1. Rb₂CdZn₂S₄ (space group C2/m), neutral V_Cd, 36-atom cell, from the pure elements: SG4 (remark: doubtful: it includes the strain energy of another functional's geometry) E_f 3.2 eV
2. rock-salt MgSe (space group Fm-3m): ωB97X calculated bandgap energy 7.1 eV; vs experiment: MgSe (zincblende, F-43m): band gap 4.0 eV
3. SnPtSe₄, 2D sheet: rSCAN ionisation energy 5.8 eV
4. Rh₃CuZn₂ (space group Cmmm): PET-OMat-S (machine-learned potential) Hill shear modulus 61.91 GPa, Young's modulus E in the Hill approximation 165.8 GPa, ν_VRH 0.339, polycrystalline longitudinal elastic wave velocity vl 4.983 km s⁻¹, transverse acoustic velocity vT in polycrystalline form 2.457 km s⁻¹, Debye characteristic temperature from elastic data 344.3 K
5. B2 OsAl, (1 1 0) surface, 6.4 Å film: r2SCAN meta-GGA surface energy 2.6 J/m²
6. Pd₅Ag₂ (space group C2/c), (1 1 0) surface, 9.0 Å film: r2SCAN meta-GGA DOS within ~0.2 eV of EF 1.266 states/eV per atom
7. YPtSn (space group P-62m), (10-10) surface, 6.4 Å film: DFT (PBEsol) work function 3.4 eV
8. BaSrIr₄CuSb₃ (space group I2₁2₁2₁): r2SCAN meta-GGA average distance between Ba and its 16 nearest neighbours 3.469 angstrom
9. BeMg₂Te₂Se (space group Cm): HSE06 hybrid DFT formation energy -0.9 eV/atom
10. Pt5Ag6, (100) film, about 9 Å thick ({211} on the underlying cubic axes), with Ni for the outermost Pt: vdW-DF-cx work function 4.6 eV
11. LaYAgZn (space group F-43m), (1 1 0) surface, 15.5 Å film: HSE06 hybrid DFT (remark: doubtful: it includes the strain energy of another functional's geometry) surface energy 0.9 J/m²
12. CuAu₃Ag₆ (space group C2): GAM (remark: doubtful: it includes the strain energy of another functional's geometry) mixing energy relative to Au₂Ag₃ and Cu₂Ag₃ in the Immm structure 1.780 meV atom⁻¹